SevenNet-0 (machine-learned potential) run on TaNb3W2Mo6 (Immm, No. 71), at 6 GPa finished: atomic volume = 16.3 Å³/atom
LDA run on Mn2GeCl6 (C2/m, No. 12), spins up-up-down-down finished: calculated energy band gap = 1.67 eV
r²SCAN run on Pu4LuCo3 (I4/mcm, No. 140) (remark: doubtful) finished: near-Fermi-level density of states (DOS, window half-width ≈ 0.4 eV) = 1.473 states/eV per atom, spin polarization ratio near the Fermi energy = 64.38 %, Hill-averaged shear modulus G_H = 18.07 GPa, Hill Young's modulus E_H = 49.47 GPa, C11 = 100.4 GPa, C12 = 69.12 GPa
QSGW run on Zn2Sb2O7 (C2/m), -1.2% uniaxial strain along [001] finished: calculated direct band gap = 5.292 eV
GGA-PBEsol run on W4Ru5Ag (C2/m, No. 12) finished: near-Fermi-level density of states (DOS, window half-width ≈ 0.2 eV) = 0.629 states/eV per atom, Hill-averaged shear modulus G_H = 142.0 GPa, Hill Young's modulus E_H = 367.9 GPa, Poisson's ratio (Hill) = 0.296, longitudinal wave velocity of the polycrystalline aggregate = 5.638 km/s, transverse sound velocity v_t of the polycrystalline aggregate = 3.036 km/s
rSCAN run on HfPdNiAl (P63mc) finished: near-Fermi-level density of states (DOS, window half-width ≈ 0.2 eV) = 0.556 states/eV per atom, ΔE relative to P-3m1 = 14.62 meV per atom
PET-MAD-S 1.6 (machine-learned potential) run on Pb3MgS4 (Pmn21, No. 31) finished: B_0 = 48 GPa
r²SCAN run on Cd5S4Se (I4/m, No. 87), +2% uniaxial strain along [001], other dimensions held finished: ⟨d_NN⟩ = 2.705 Å, shortest S nearest-neighbour distance = 2.685 Å, maximum distance from S to its first-shell neighbors = 2.812 Å
rev-vdW-DF2 run on GaBiSe2Te (P3m1), +1.6% biaxial strain in the (0001) plane, other dimensions held finished: near-Fermi-level density of states (DOS, window half-width ≈ 0.2 eV) = 0.091 states/eV per atom
HSE run on Sc6MgZnN2 (R32) (remark: doubtful: the average over energy may be far from the value at the Fermi level itself, and can even change the other way) finished: near-Fermi-level density of states (DOS, window half-width ≈ 0.2 eV) = 0.212 states/eV per atom
PET-OMat-S (machine-learned potential) run on In4HgTe3 (Fmmm, No. 69) finished: energy relative to the ordered P2/c structure = 32.68 meV per atom
GGA-PBEsol run on FeAu9Zn2 (P4/mmm, No. 123) finished: enthalpy of formation = -0.02 eV per atom